Crystal & Case & Functional & Remark & Log10 of the forward rate constant in s⁻¹ (200 °C, per site at unit coverages) & Log10 of the forward rate constant in s⁻¹ (300 °C, per site at unit coverages) & Log10 of the forward rate constant in s⁻¹ (400 °C, per site at unit coverages) \\
\hline
reaction H2O* + F* → HF* + OH* on Rh(111) precovered with 11.9 F per nm² & cell cross-section 1.01 nm^2 & harmonic transition-state theory on optB88-vdW//rev-vdW-DF2 & the same calculation in rev-vdW-DF2 missed its lab check on clean surfaces' barriers; the barrier may be too low, as DFT didn't follow the whole path & 4.9 & 6.3 & 7.3 \\